r²SCAN predicts that Zn$_2$TiSi (P4/mmm) has an electrons per atom (filled shells, Ti 3d) of 3.4, a band centre from the Fermi level (filled shells, Ti 3d) of -2.20 eV, an electrons per atom (filled shells, Zn 3d) of 9.9, a band centre from the Fermi level (filled shells, Zn 3d) of -8.05 eV, an electrons per atom (filled shells, Si 3p) of 3.5 and a band centre from the Fermi level (filled shells, Si 3p) of -4.28 eV.
r²SCAN predicts that Cd$_2$Au$_2$AgMgY$_3$ (Amm2) has an electrons per atom (filled shells, Y 4d) of 2.3, a band centre from the Fermi level (filled shells, Y 4d) of -2.08 eV, an electrons per atom (filled shells, Ag 4d) of 9.8, a band centre from the Fermi level (filled shells, Ag 4d) of -5.28 eV, an electrons per atom (filled shells, Au 5d) of 9.6 and a band centre from the Fermi level (filled shells, Au 5d) of -5.10 eV.